- Mg₂HgCdS₄ (110) (space group I4̄2m), HgCdS₂-terminated, with Mg₂S₂ beneath, from the bulk band edges: HSE06 conduction band minimum below the vacuum level 4.45 eV
- GeSb₄S₇ (space group P2₁/m), antimony self-interstitial: HSE06 (remark: further charges may be stable) ε(3+/−) − Ev 1.12 eV, Ec − ε(3+/−) 0.50 eV
- Cu₂AlBS₄ (space group I4̄), silicon substitutional on boron: DD-RSH-CAM ε(+/−) − Ev 2.85 eV, Ec − ε(+/−) 0.72 eV
- Bi₂SeS₂ (space group Immm), interstitial bismuth diffusion, ion charge: 3, path: the easiest: HSE06 on a learned potential's paths Em 0.66 eV